* Al6NiTi in C2: PBEsol calculated band gap 0.00 eV
* CrFe3S6 in R-3: HSE06 calculated band gap 0.00 eV